PBEsol run on Ti3BN [Cmcm], (130) surface finished: γ_surf = 2.4 J/m^2
r²SCAN run on α-Ti [P63/mmc], (10-11) surface finished: γ_surf = 2.1 J/m^2; vs experiment: Ti (P63/mmc): mean surface energy = 1.7 J/m²
r²SCAN run on Mg3BeGa5 [P321], (10-10) surface finished: γ_surf = 0.9 J/m^2
r²SCAN+U run on Cu₃O₁₂Sn₂Ta₂ [Pn-3, cubic], (110) face (remark: may be polar) finished: γ_surf = 1.6 J/m^2
r²SCAN+rVV10 run on Os2As2TeSe [P21], (10-1) surface finished: γ_surf = 1.5 J/m^2
r²SCAN run on Hg₃N₇Nb₃Ta₁₂ [P-31m, trigonal], (0001) face finished: γ_surf = 1.6 J/m^2
r²SCAN run on Hf₂N₃O₂Ta [Cmcm, orthorhombic], (023) face finished: γ_surf = 1.4 J/m^2
LDA run on AlNiO₂ [R-3m, rhombohedral], (11-20) face, no spin finished: γ_surf = 1.9 J/m^2